Simulation summary

crystal, space group, case, method, electron affinity (EA) [eV]
orthorhombic ordered Cd0.5Zn0.5S, Pmc2_1, "(010) surface plane, terminated by S over Zn, from the bulk band edges", hybrid DFT (HSE06), 4.23
cubic germanium nitride (Ge3N4), I-43d, "(310) surface plane, terminated by Ge over 2 Ge, from the bulk band edges", hybrid DFT (HSE06), 2.76
orthorhombic ordered GeTe0.25Se0.75, Pmn2_1, "(100) surface plane, terminated by Ge2Se2 over Ge2TeSe, from the bulk band edges", hybrid DFT (HSE06), 3.71
CsSb(PO4)2, P-3, "(10-11) surface, ending in half a plane of Cs over O, from the bulk band edges", hybrid DFT (HSE06), 3.34
tetragonal ordered Hg0.25Cd0.75Te, P-4m2, "(100) surface plane, terminated by Cd2Te2 over HgCdTe2, from the bulk band edges", r2SCAN+rVV10, 4.65
orthorhombic SrLaAgSeS2, Cmcm, "(010) surface plane, terminated by Sr over 2 S, from the bulk band edges", hybrid DFT (HSE06), 1.51
hexagonal La3NiInS7, P6_3, "(10-10) surface plane, terminated by a half layer of Ni over S, from the bulk band edges", DFT (r2SCAN), 4.15
orthorhombic CuRhSnS4, Imma, "(110) surface plane, terminated by a half layer of Cu over S, from the bulk band edges", hybrid DFT (HSE06), 4.48
BiInO3, C2/c, "(110) surface, ending in half a plane of In over O, from the bulk band edges", hybrid DFT (HSE06), 2.31
triclinic Au2SnF8, P-1, "(1-11) surface plane, terminated by F over F and AuF, from the bulk band edges", r2SCAN+rVV10, 6.93
orthorhombic ZnFeF4, Cmmm, "(110) surface plane, terminated by F over Zn, from the bulk band edges", hybrid DFT (HSE06), 3.57
cubic ZnMo2O4, Fd-3m, "(100) surface plane, terminated by Zn over Mo2O4, from the bulk band edges", r2SCAN+U, 2.62